Computed values

gas-phase activation of GeH4 by Rh(Me-amd)(CO) to give the oxidative addition product RhH(Me-amd)(GeH3)(CO), Me-amd: N,N'-dimethylacetamidinate by ωB97X-D3(BJ) → r_Ge–H (broken bond, product geometry) 2.04 Å, Mayer bond order of the broken Ge-H bond in the product 0.23, length of the newly formed Rh–Ge bond in the product 2.37 Å, Mayer bond order (MBO) of the newly formed Rh–Ge bond in the product 0.86, length of the newly formed Rh–H bond in the product 1.57 Å, Mayer bond order (MBO) of the newly formed Rh–H bond in the product 0.74
transition state in the aqueous cleavage of the Ge-H bond of GeH2(SiH3)-H (a cluster model of SiGe) by F⁻ with NH4⁺, 3 further explicit waters, etchant at 1 mol/L, its parts already together, direct path with no adduct; at this point: Ge-F forms, Ge-H breaks and H transfer by B3LYP-D4/C-PCM → germanium–hydrogen separation along the bond to the leaving group 1.976 Å, magnitude of the unstable-mode frequency 607 cm⁻¹, d(Ge–F) of the forming bond 1.966 Å, ∠(incoming group···central atom–leaving group) 178 deg